According to BEEF-vdW, SrO2 (I4/mmm, tetragonal) has an energy of formation of -1.95 eV/atom. Experimentally, it has a formation enthalpy of -633.4 kJ/mol (298 K).
According to PBE+D3, rutile MnF2 (remark: D3 may have made this false) has a static permittivity of 9.3.